formula & symmetry & case & functional & remark & result \\
\hline
β-Si3N4 & P6_3/m & La_Si defect & r2SCAN & - & shortest La–N bond length, q = 0 2.28 Å; off-center displacement of La (charge state 0) 2.21 Å; shortest La–N bond length, q = -1 2.27 Å; off-center displacement of La (charge state -1) 2.19 Å \\
amorphous InGaZnO4 & - & O atom (bonded to 2 Ga and 1 Zn; 2.78 Å from the defect) at an O vacancy holding two H (charge +2; as one H on metal and a hydroxyl; the missing O was bonded to 2 Ga and 1 Zn; nearest metals Ga at 1.8 Å, Ga at 1.9 Å, Zn at 2.5 Å, Zn at 3.9 Å and Ga at 3.9 Å) & LAK on r2SCAN geometries & such values missed their lab check; a learned potential made the glass & C_Q(¹⁷O) 4.44 MHz \\
volume diffusion of oxygen in molybdenum & - & - & RPBE & the same calculation in r2SCAN missed its lab check & energy of O in the substitutional position above its ground-state configuration there 0.15 eV; interstitial oxygen energy relative to the most stable oxygen state there 0.00 eV \\
(Li, In)-codoped w-ZnO with Li on 8.33% and In on 8.33% of cation sites & - & stress-free, Zn40Li4In4O48 SQS supercell, one configuration, monodomain & PBEsol & the same calculation in r2SCAN+rVV10 missed its lab check; the gap is narrow, which makes responses unsure & piezoelectric charge constant d33 15.4 pm/V; piezoelectric charge constant d31 -7.3 pm/V; piezoelectric charge constant d15 -14.7 pm/V; thin-film piezoelectric coefficient d33,f along c, substrate-clamped 7.25 pm/V \\
the reaction CHNH* → CH* + NH* on Si-terminated ZrSi2(021) (axes c < a < b) & - & - & optB88-vdW//rev-vdW-DF2 & the same calculation in rev-vdW-DF2 missed its lab check & barrier height from the adsorbed reactant to the transition state 0.79 eV \\
LaAuSn & P63mc & r2SCAN structure & HSE06 & its Fermi surface is small, so slight doping could change this greatly & G/A (ballistic) across (0001) 0.0232 ×10¹⁵ S/m²; G/A (ballistic) across (10-10) 0.0367 ×10¹⁵ S/m²; G/A (ballistic) across (11-20) 0.0368 ×10¹⁵ S/m²; G/A (ballistic) across (10-11) 0.0344 ×10¹⁵ S/m² \\
O2 molecule at an interstitial site in amorphous InGaZnO with an In:Ga:Zn ratio of 3:1:1 & - & site next to a void, relaxing at q = 0 to triplet O2 with no O–metal bonds, Fermi level at the CBM, referenced to gas-phase O2 & DD-PBE0 & a learned potential made the glass; not checked against measurements, and a related check on crystals missed; without dispersion; one site in one model & ΔE_f (charge 0) 1.21 eV \\
H-terminated Si(100)-(2×1) (one H per dimer atom) & - & band of the bend of SiH bonded to Ru and three Si (the lower in wavenumber of 2 such; one mode per cell) at the reacting site after the step Si-H* + RuCp2 → Si-Ru(C5H5)* + CpH, 1.2 nm² per periodic cell & rev-vdW-DF2 & the product may have lower forms & ν̃_harm 587 cm^-1 \\
α-cristobalite SiO2(101) surface with 4.9 single silanol groups per nm² & - & C atom (in C8H12Ir; bonded to H, 2 C and Ir; one of 4 alike) of the adsorbed product of the step O-H* + Ir(EtCp)(cod) → O-Ir(cod)* + EtCpH (cod = 1,5-cyclooctadiene), adsorbed at an areal density of 0.61/nm² & r2SCAN ΔSCF on r2SCAN+rVV10 geometries & not checked against measurements; the product may have lower forms & core-level C 1s binding-energy shift (relative to C bonded to H, 2 C and Ir in gaseous Ir(EtCp)(cod), 1.43, 1.44 and 2.23 Å from its heavy neighbours) -0.03 eV; initial-state part of the C 1s shift (relative to C bonded to H, 2 C and Ir in gaseous Ir(EtCp)(cod), 1.43, 1.44 and 2.23 Å from its heavy neighbours) 0.29 eV; final-state (screening) part of the C 1s shift (relative to C bonded to H, 2 C and Ir in gaseous Ir(EtCp)(cod), 1.43, 1.44 and 2.23 Å from its heavy neighbours) -0.32 eV \\
a-InGaZnO (In:Ga:Zn = 2:3:1) with one O atom replaced by N & - & 3-site mean, nearest neighbours of the replaced O: 2 In, 2 Ga & HSE06 & a learned potential made the glass; not checked against measurements, and a related check on crystals missed; the RPA puts such levels lower in energy & (+/−) thermodynamic transition level below the conduction band edge 1.00 eV \\
gas-phase dissociative electron attachment e⁻ + SiH(NMe2) → SiH + NMe2⁻ & - & - & PBE0-D3(BJ)//ωB97X-D3(BJ) & not checked against measurements & thermochemical threshold at 0 K 3.54 eV \\
decomposition of adsorbed Rh(acac)3 to adsorbed Rh(acac)2 and adsorbed acetylacetonate on the rhodium (111) surface precovered with 5.1 hydrogen atoms per square nanometer & - & 1.57 nm² cell, acac: acetylacetonate & rev-vdW-DF2 & this method missed its lab check on clean surfaces' barriers; DFT didn't follow the whole path & barrier height from the adsorbed reactant to the transition state 0.99 eV \\
a single Mo adatom on one layer of pseudomorphic Pd on Ru(0001) & - & - & r2SCAN+rVV10 & this method missed its lab check on metal adatoms; functionals disagree on its spin; the added element's arrangement is assumed & adsorption energy relative to the free atom (negative = bound) -2.853 eV \\
dissociative ionization of gaseous MoF2(NH2) by electron impact to give MoF2 + NH2⁺ + 2 e⁻ & - & - & r2SCAN-D4//ωB97X-D3(BJ) & not checked against measurements & thermochemical threshold at 0 K 14.74 eV \\
RuCp2 adsorbed on a free monolayer of MoS2, with one top S in 16 missing & - & coverage 0.72 per nm², intact & r2SCAN+rVV10 & the gap nearly closes, so it's sensitive to the cell and method & Bader charge on the adsorbate (net, positive for electron loss) 0.01 e; E_vac(after adsorption) − E_vac(before adsorption) -0.22 eV \\
neutral Ca atom interacting with a neutral Bi atom in vacuum & - & lowest-energy electronic solution found, classical scattering integral over the repulsive part of the pair potential, energy as E_CM & scalar-relativistic MP2 & not checked against measurements; less sure, as one determinant describes the pair poorly & diffusion cross section at 100 eV 5.21 Å²; diffusion cross section at 300 eV 3.12 Å²; diffusion cross section at 1000 eV 1.64 Å²; diffusion cross section at 3000 eV 0.849 Å² \\
gaseous AlCl2(NHMe)⁺ & - & doublet, cation of: dichloro(methylamido)aluminium & ωB97X-D3(BJ) & - & net Hirshfeld charge on the Al atom 0.69 e; per-atom Cl Hirshfeld charge -0.09 e; Hirshfeld charge on the methylamido ligand 0.48 e; Al Hirshfeld spin population 0.05; Hirshfeld atomic spin population of each Cl 0.00; Hirshfeld spin population on the methylamido ligand 0.94 \\
perovskite-phase CaTiO3 with Nb occupying 1 of the Ti sites and N occupying 1 of the O sites in 8 formula units & - & most stable configuration found, fully relaxed cell, P1 symmetry & r2SCAN+rVV10 & not checked against measurements & maximum deviation of oxygen from its ideal crystallographic position 0.51 Å; maximum deviation of nitrogen from its ideal crystallographic position 0.44 Å \\
amorphous InGaZnO_x (In/Ga/Zn molar ratio 1/1/4) & - & Zn atom (bonded to 4 O; 3.76 Å from the defect) at an O vacancy holding two H (charge +2; as one H on metal and a hydroxyl; the missing O was bonded to 4 Zn; nearest metals Zn at 2.0 Å, Zn at 2.3 Å, Zn at 2.3 Å, Zn at 2.3 Å and Zn at 3.5 Å) & HSE06 on r2SCAN geometries & such values missed their lab check; a learned potential made the glass & ⁶⁷Zn C_Q -11.9 MHz \\
gas-phase proton-transfer reaction Zn(CH3)2 + HI → Zn(CH3)I + CH4 & - & - & ωB97M-V//ωB97X-D3(BJ) & this method missed its lab check on activation energies & 298 K activation enthalpy for the singlet channel measured from the separated-reactant asymptote 35.5 kJ/mol \\
initially bare Cu(111), after adsorbing 6.1 H per nm² & - & 0.66 nm² cell & RPBE//r2SCAN+rVV10 & r2SCAN+rVV10 missed its lab check on level shifts & WF 4.67 eV; Φ(modified) − Φ(unmodified) 0.00 eV \\
CH3C(CH3)NH adsorbed on N-terminated ε-TaN(10-11) & - & - & r2SCAN+rVV10//rev-vdW-DF2 & the same calculation in rev-vdW-DF2 missed its lab check & adsorption energy (negative values indicate binding) -3.31 eV; energy of formation from CH4(g), NH3(g) and H2(g) 0.21 eV \\
gaseous IrCl(NH2) & - & name: amidochloroiridium & CCSD(T)//ωB97X-D3(BJ) & not checked against measurements & E(neutral) − E(anion) at the anion's equilibrium geometry 2.49 eV \\
monoclinic (P21/c) ZrO2 where La occupies 6.25% of the cation sites and H occupies 3.12% of the anion sites & - & fully relaxed Zr30La2O62H2 supercell, one special quasi-random structure & PBEsol & not checked against measurements & calculated electronic band gap (counting any defect levels) 3.7 eV \\